Computed values

Within DFT-r2SCAN, RhPdSi [P-62m, #189] is found to have a magnetization M of 0.00 μB/atom.
Within DFT-HSE06, Li7Ag2As3 [Imm2, #44] is found to have a magnetization M of 0.00 μB/atom.
LaPdSi [P-6m2, #187] was studied in DFT-PBEsol, where its magnetization M equals 0.00 μB/atom.
RbB3O5 [P212121, #19] was studied in DFT-r2SCAN, where its magnetization M equals 0.00 μB/atom.
BaGaSiH [P3m1, #156] was studied in DFT-r2SCAN, where its magnetization M equals 0.00 μB/atom.
NiSnF6 [R-3, #148] was studied in r²SCAN+U, where its magnetization M equals 0.00 μB/atom.
Within DFT-r2SCAN, LaRh6Si4 [P-6m2, #187] is found to have a magnetization M of 0.00 μB/atom.
Within DFT-r2SCAN, Aurivillius-phase SrBi2Ta2O9 [Cmc21, #36] is found to have a magnetization M of 0.00 μB/atom.
SrReN3 [R3c, #161] was studied in DFT-r2SCAN, where its magnetization M equals 0.00 μB/atom.
ZrVO3(PO4) [P-3, #147] was studied in DFT-r2SCAN, where its magnetization M equals 0.00 μB/atom.
Nb6RuPd [Pm-3] was studied in DFT (LDA), where its magnetization M equals 0.00 μB/atom.
Si12O23 [P1, #1] was studied in DFT-r2SCAN, where its magnetization M equals 0.00 μB/atom.
Within DFT-r2SCAN, SrMg3Tl [P4/nmm] is found to have a magnetization M of 0.00 μB/atom.
tetragonal double perovskite Ba2YTaO6 was studied in DFT-r2SCAN, where its magnetization M equals 0.00 μB/atom.
Cu2Ga2Te3S [Cm, #8] was studied in r²SCAN+rVV10, where its magnetization M equals 0.00 μB/atom.
Within DFT-r2SCAN, CsWF7 [R3, #146] is found to have a magnetization M of 0.00 μB/atom.